Computed values

compound & symmetry & case & theory & remark & surface energy per unit area [J m⁻²] & experiment \\
\hline
fluorite-type LaH$_2$ & - & (110) surface plane, 9.9 Å film & r2SCAN+D4 & - & 1.04 & - \\
Ni2B & I4/mcm & (101) surface, 4.9 Å film & DFT-PBE & - & 2.20 & - \\
BaN$_2$ & C2/c, no. 15 & (010) surface plane, 4.4 Å film & PET-MAD-S 1.6 (machine-learned potential) & - & 0.72 & - \\
layered perovskite LiLaTiO$_4$ & - & (100) surface plane, 5.6 Å film & PET-OMAD-S (machine-learned potential) & - & 0.78 & - \\
SnGeN$_2$ & Ima2, no. 46 & (010) surface plane, 3.9 Å film & DFT (LDA) & doubtful: it includes the strain energy of another functional's geometry & 1.26 & - \\
MnP-type PtSi & - & (100) surface plane, 8.4 Å film & DFT-PBE & - & 1.58 & - \\
beta-Si$_3$N$_4$ & - & (0001) surface plane, 5.9 Å film & PET-OMat-S (machine-learned potential) & - & 2.61 & Si3N4 (phase not stated): mean surface energy 1.8 J/m² (clean powder) \\
ZrPtSi & Pnma, no. 62 & (010) surface plane, 3.9 Å film & DFT-PBE & - & 2.10 & - \\
Pt$_2$GeSi & Pmma, no. 51 & (100) surface plane, 9.9 Å film & DFT-PBE & - & 0.55 & - \\
TiNbO$_4$ & Cmmm, no. 65 & (010) surface plane, 10.1 Å film & DFT-PBE & doubtful: it includes the strain energy of another functional's geometry & 0.56 & - \\
CoNiSi$_4$ & Pmmn, no. 59 & (100) surface plane, 5.7 Å film & DFT (LDA) & doubtful: it includes the strain energy of another functional's geometry & 1.99 & - \\
MnNiSeTe & P3m1, no. 156 & (11$\bar{2}$0) surface plane, 3.9 Å film & DFT-PBEsol & doubtful: it includes the strain energy of another functional's geometry & 0.39 & - \\